Simulation summary

Task: estimate the r2SCAN with HSE06 band edges result for a tantalum nitride contact to In2AsP(001) (remark: this method failed a lab check: a barrier's change between two contacts on one III–V crystal; this method failed a lab check: a barrier's change between two nitrides or other such compounds on Si or Ge).
Answer: Ec − EF at the interface 0.0601 eV and EF − Ev at the interface 0.691 eV

Q: What does r2SCAN+rVV10 give for palladium(100)/titanium dioxide (101) [I41/amd], fit 3?
A: The shortest distance across the interface is 2.02 Å and the dipole-induced potential shift at the interface is -0.186 eV.

Q: What does r2SCAN+rVV10 give for magnesium silicide (110)/copper tantalum selenide (110)?
A: The work of separation (WoS) is 0.967 J m⁻², the shortest distance across the interface is 2.23 Å and the dipole-induced potential shift at the interface is 0.289 eV.

Q: What does r2SCAN+rVV10 give for Pd7Se2(100)/lanthanum oxysulfide (0001)?
A: The shortest distance across the interface is 2.14 Å and the dipole-induced potential shift at the interface is 1.26 eV.

Q: What does r2SCAN+rVV10 give for zirconium silicate (110)/silica(101) [I-42d]?
A: The shortest distance across the interface is 1.68 Å.

Task: estimate the r2SCAN+rVV10 result for lead sulfide (110)/zirconium silicate (100).
Answer: work of separation (WoS) 0.922 J m⁻², shortest distance across the interface 2.29 Å and dipole-induced potential shift at the interface -0.886 eV

Task: estimate the r2SCAN+rVV10 result for P63/mmc RhTe(10-11) on P42/mnm MgF2(110) (remark: this method failed a lab check: work of separation).
Answer: work of separation (WoS) 0.538 J m⁻²

Task: estimate the r2SCAN+rVV10 result for sodium(100)/boron phosphate (100).
Answer: shortest distance across the interface 2.24 Å and dipole-induced potential shift at the interface -1.27 eV

Q: What does r²SCAN give for Hf3NiSi3 (hafnium nickel silicide) (No. 12)?
A: The atomic volume is 15.9 Å3/atom.

Q: What does r2SCAN+rVV10 give for tin dioxide (110)/silicon(111), fit 4?
A: The work of separation (WoS) is 3.01 J m⁻², the shortest distance across the interface is 1.69 Å and the dipole-induced potential shift at the interface is 0.931 eV.

Q: What does r2SCAN+rVV10 give for the tungsten carbide-structured tantalum nitride (10−10)/titanium nitride (001) interface?
A: The interfacial cleavage energy is 1.66 J m⁻², the metal–substrate work of adhesion Wa (not exceeding 2σ_metal) is 1.66 J m⁻², the equilibrium contact angle is 94.0 deg and the equilibrium interfacial distance d0 is 2.28 Å.

Q: What does HSE06 give for MgGa2GeO6 (P21/c)?
A: The calculated Eg (direct) is 4.10 eV and the bandgap calculated with spin–orbit coupling (SOC) is 4.10 eV.

Q: What does r2SCAN+rVV10 give for magnesium fluoride (100)/magnesium tantalate (100)?
A: The work of separation (WoS) is 2.23 J m⁻², the shortest distance across the interface is 1.99 Å and the dipole-induced potential shift at the interface is 0.154 eV.

Task: estimate the r²SCAN result for a tungsten disilicide contact to aluminum phosphide (110).
Answer: energy per unit interface area 1.96 J m⁻²

Task: estimate the r2SCAN+rVV10 with HSE06 band edges result for a Zr3Al3C5(0001)/disilicon dinitride oxide (010) Schottky contact (remark: this method failed a lab check: a barrier's change between two metals on one substrate).
Answer: Ec − EF at the interface 4.18 eV and EF − Ev at the interface 2.47 eV

Task: estimate the r²SCAN result for intermetallic Co3Ir2 (No. 12).
Answer: enthalpy of formation 0.07 eV per atom

Q: What does r2SCAN+rVV10 give for vanadium diboride (10-11)/beryllium oxide (10-10) (remark: this method failed a lab check: work of separation)?
A: The work of separation (WoS) is 0.585 J m⁻².

Q: What does r2SCAN+rVV10 give for F-43m GaP(111)B on P-3m1 SnSe2(0001)?
A: The work of separation (WoS) is 0.454 J m⁻² and the shortest distance across the interface is 2.41 Å.

Task: estimate the r2SCAN+rVV10 result for Ia-3 AgSbF6(100) on P42/mnm SnO2(100).
Answer: work of separation (WoS) 0.433 J m⁻², shortest distance across the interface 2.15 Å and dipole-induced potential shift at the interface 0.267 eV

Q: What does r2SCAN with HSE06 band edges give for an Al3Pt gate electrode on a-HfO2 (remark: a learned potential made the glass; doubtful)?
A: The EF − Ev at the interface is 4.40 eV.

Q: What does r2SCAN+rVV10 give for P4/mmm BaNb4O6(100) on F-43m ZnS(110) (remark: this method failed a lab check: work of separation)?
A: The work of separation (WoS) is 1.19 J m⁻².

Q: What does HSE06 with r2SCAN's spin-orbit shift give for 1L-gallium(II) sulfide/1L-antimony telluride?
A: The calculated bandgap of Sb2Te3 is 0.718 eV and the calculated bandgap of GaS is 3.30 eV.

Task: estimate the r2SCAN with HSE06 band edges result for a copper contact to silicon(111).
Answer: Ec − EF at the interface 0.709 eV and EF − Ev at the interface 0.410 eV
In the lab, Cu on Si shows a Schottky barrier for electrons of 0.58 eV (300 K) and a Schottky barrier for holes of 0.46 eV ((111) face, p-type, substrate heated during deposition, I-V).

Q: What does r2SCAN+rVV10 give for Ba2ZnN2(110)/magnesium fluoride (110)?
A: The work of separation (WoS) is 0.435 J m⁻², the shortest distance across the interface is 2.94 Å and the dipole-induced potential shift at the interface is 0.0356 eV.

Q: What does r2SCAN+rVV10 with HSE06 band edges give for 1L-lanthanum oxybromide/1L-tin monosulfide?
A: The conduction band offset ΔEc (positive if lower in SnS) is 0.537 eV.

Task: estimate the r2SCAN+rVV10 result for LaCuO3(01-12)/Na3AgO2(001).
Answer: shortest distance across the interface 2.16 Å and dipole-induced potential shift at the interface 4.35 eV

Q: What does r2SCAN+rVV10 give for Pnnm Pd2B(101) on P21/c La2Si2O7(011)?
A: The shortest distance across the interface is 2.27 Å and the dipole-induced potential shift at the interface is 2.71 eV.

Q: What does r2SCAN+rVV10 give for niobium(110)/tantalum tetratelluride (100)?
A: The work of separation (WoS) is 1.91 J m⁻², the shortest distance across the interface is 2.65 Å and the contact potential across the interface is -0.134 eV.

Q: What does r2SCAN+rVV10 give for the lithium niobate (11−20)/gold(111) interface (remark: this method failed a lab check: a work of adhesion's change between two substrates)?
A: The interfacial cleavage energy is 0.590 J m⁻², the metal–substrate work of adhesion Wa (not exceeding 2σ_metal) is 0.594 J m⁻² and the equilibrium contact angle is 121 deg.

Task: estimate the r2SCAN+rVV10 with HSE06 band edges result for Fm-3m Au(100) on 4H SiC(10-10) (remark: this method failed a lab check: a barrier's change between two metals on one substrate).
Answer: Ec − EF at the interface 1.86 eV and EF − Ev at the interface 1.28 eV

Task: estimate the r2SCAN+rVV10 result for NaTmS2(10-14)/silicon(110), fit 3.
Answer: work of separation (WoS) 0.765 J m⁻², shortest distance across the interface 2.26 Å and dipole-induced potential shift at the interface -1.63 eV

Task: estimate the r2SCAN+rVV10 result for chromium(100)/barium indate (100).
Answer: shortest distance across the interface 1.95 Å